a-InGaZnO4, O atom (bonded to 1 In, 1 Ga and 1 Zn; 3.90 Å from the defect) at interstitial H (charge +1; as a hydroxyl; nearest metals Ga at 2.4 Å, Ga at 2.6 Å, In at 2.7 Å, In at 2.8 Å and In at 2.8 Å) by r2SCAN meta-GGA (remark: such values missed their lab check; a learned potential made the glass) => nuclear quadrupole coupling constant C_Q of ¹⁷O -5.55 MHz, ηQ 0.84